First-principles data

| compound | symmetry | system | method | net magnetic moment [μB/atom] |
|---|---|---|---|---|
| tetragonal LuTiAl2O6 | #123 | at a pressure of 2.5 GPa | SCAN | 0.10 |
| orthorhombic RuRhCo2 | #65 | +0.8% equibiaxial strain in (001) | DFT (PBE) | 0.51 |
| Li2Cr3OsO8 | R3m | - | PBE+U | 0.00 |
| trigonal Mg2Ni2Ta2O9 | #165 | - | PBE+U | 0.00 |
| tetragonal Co2ZrPt2 | #139 | - | DFT (r2SCAN) | 0.71 |
| rocksalt NdS | - | uniaxial ε_[001] = +2.4%, ε_⊥ = 0 | DFT (PBE) | 1.84 |
| orthorhombic Cr2SiO4 | #70 | uniaxial ε_[001] = +3%, ε_⊥ = 0 | DFT-LDA | 0.00 |
| rhombohedral NiPSe3 | #146 | -1.5% equibiaxial strain in (0001) | r2SCAN+rVV10 | 0.00 |